crystal, case, theory, remark, result
gaseous TeEt2, name: diethyltellurium, ωB97X-D3(BJ), -, charge on the Te atom from Hirshfeld population analysis (HPA) 0.04 e; charge per ethyl group (Hirshfeld) -0.02 e
Ge-H bond oxidation by H2O2 in water (SiGe cluster model Ge(SiH3)3-H), "3 additional explicit water molecules, 1 M etchant, single-step oxidation", ωB97M-V/C-PCM//B3LYP-D4, "this method missed its lab check; probably too high, as this functional overestimates saddles with a long O-O bond", "relative Gibbs free energy of the TS (separated reactants = 0, 25 °C, forms Ge-O and H-O, breaks Ge-H and O-O, transfers 4 H) 166.6 kJ/mol"
reaction Ru(CH2CHCH2)2(cod)(g) + 14 NH3(g) → Ru(s) + 14 HCN(g) + 25 H2(g), "cod: 1,5-cyclooctadiene", RPBE//rev-vdW-DF2, "this method missed its lab check, putting depositions too far uphill", "ΔE_elec of reaction 27.69 eV; Gibbs reaction energy at 200 °C, all gases at 1 bar each 6.26 eV; Gibbs reaction energy at 300 °C, all gases at 1 bar each 3.00 eV; Gibbs reaction energy at 400 °C, all gases at 1 bar each -0.33 eV"
Σ33 [11-2](714) symmetric tilt boundary in NiAl (CsCl structure), -, RPBE, not checked against measurements, grain boundary energy per unit area 1.097 J m-2
[Fe(NH3)3(OH)(H2O)2]2+ (solvent: water), "sextet state, octahedral geometry", B3LYP-D4/C-PCM with no outer waters, -, maximum harmonic frequency ω_max 3818 1/cm
subsurface interstitial C under the Pd(111) surface, "1.7 C atoms/nm², most stable site up to 2.15 Å deep", rev-vdW-DF2, -, h_C above the clean-surface top atomic plane -0.96 Å; closest carbon–palladium contact distance 2.00 Å; q_Bader(C) -0.27 e
bimolecular gas-phase exchange RhCl(PF3)2 + SiH2Cl2 → RhH(PF3)2 + SiHCl3, -, transition-state theory with Eckart tunneling on ωB97M-V//ωB97X-D3(BJ), "not checked against measurements; overstated, as the saddle lies below the reactants", "log10 P_rxn (per collision, T = 100 °C, high-pressure limit) -0.2; log10 P_rxn (per collision, T = 200 °C, high-pressure limit) -1.1; log10 P_rxn (per collision, T = 300 °C, high-pressure limit) -2.0; log10 P_rxn (per collision, T = 400 °C, high-pressure limit) -2.7"
bare Mo(110) surface, "reaction MoOCl4 → MoOCl3* + Cl* at a full inhibitor layer of aniline (bound by aniline → C6H6N* + ½ H2; 2.6 per nm²), lateral cell area: 1.54 nm²", optB88-vdW//r2SCAN+rVV10, "not checked against measurements; the inhibitors move aside, over an unknown barrier", ΔE_rxn (separated reactants → adsorbed products) -1.63 eV